- In-Ga-Zn oxide (amorphous, 2:1:3 metal atomic ratio), metal with a share of the trapped electrons at an O vacancy (charge 0): LAK on r2SCAN geometries (remark: such values missed their lab check, which had only other elements; a learned potential made the glass; some sites may ionize in a larger cell; some sites include a lasting rearrangement of the glass) site-averaged magnitude of C_Q for ¹¹⁵In coordinated to 5 O (5 sites) 226 MHz
- amorphous In-Zn-O with In:Zn = 5:1, nearest metal to an H on metal at an O vacancy holding two H (charge +2): r2SCAN (remark: such values missed their lab check, which had only other elements; a learned potential made the glass; some sites include a lasting rearrangement of the glass) site-averaged magnitude of C_Q for ¹¹⁵In (4 sites with In in that position) 170 MHz, min. absolute ¹¹⁵In QCC (C_Q, 4 In sites) 116 MHz, maximum magnitude of the ¹¹⁵In quadrupolar coupling constant C_Q over 4 In sites 279 MHz, spread (1 s.d.) in the absolute value of the nuclear quadrupole coupling constant C_Q of ¹¹⁵In among 4 sites where the atom is indium 74 MHz
- In-Ga-Zn oxide (amorphous, 3:2:1 metal atomic ratio), metal with a share of the trapped electrons at an O vacancy holding one H (charge -1; with two electrons trapped on metals): r2SCAN (remark: such values missed their lab check, which had only other elements; a learned potential made the glass; most sites may ionize in a larger cell; some sites include a lasting rearrangement of the glass; most sites are probably less stable than at charge +1) site-averaged ¹¹⁵In quadrupolar coupling magnitude abs(C_Q) over 3 sites bonded to 4 O and 1 H 286 MHz, site-averaged magnitude of C_Q for ¹¹⁵In coordinated to 5 O (10 sites) 173 MHz